First-principles data

Crystal & Space group & Case & Theory & Remark & Result \\
\hline
all-amorphous HfO2-on-SiO2 stack & - & Hf atom (bonded to 5 O at 1.95 to 2.20 Å and 1 H at 2.02 Å; bonded to the added H; 0.8 Å into the amorphous HfO2 from the interface) at an O vacancy with added H (charge +1; 1.2 Å into the amorphous HfO2 from the interface) in a stack & PBEsol ΔSCF on HSE06 geometries & atoms' shifts narrowly missed their lab check; one small model of the interface; the frozen core made Hf's shifts 21% too large in test molecules & change in the same atom's Hf 4f binding energy on introducing the defect 0.30 eV; initial-state part of the defect-induced Hf 4f BE shift (same atom, with vs. without the defect) 0.39 eV; final-state relaxation contribution to the Hf 4f BE shift vs. the same atom with no defect -0.09 eV \\
HfZrO4 & Pc & La on Zr's site next to a vacancy of O, polar orthorhombic phase, Hf and Zr in alternate (001) planes, charge +1, on the O site with 2 Zr at 2.04 to 2.16 Å and 1 Hf at 2.13 Å, atom: Hf with 6 O at 2.02 to 2.15 Å, 2.4 Å from the defect & r2SCAN ΔSCF & such values missed their lab check, which had only other elements; the frozen core may make Hf's shifts 10 to 20% too large & Hf 4f core-level shift relative to the perfect crystal 0.18 eV; initial-state term of ΔE_B(Hf 4f) (defective minus perfect crystal) 0.18 eV; ΔE_B(Hf 4f) due to final-state effects (vs. the pristine host) 0.00 eV \\